compound; symmetry; method; remark; ΔE_f [eV atom⁻¹]
Al₂Nb; Fm3̄m; r2SCAN; -; 0.46
Ge₂Ga₂Te₅; P3̄m1; PET-MAD-S 1.6 (machine-learned potential); doubtful: it includes the strain energy of another functional's geometry; -0.15